Simulation summary

vdW-DF2 gives In3Bi2SbS6 in Cm, monoclinic (remark: doubtful: the cell and its end members may not have kept one structure) a mixing energy relative to InBiS2 and InSbS2 in the R3m structure of -5.958 meV/atom.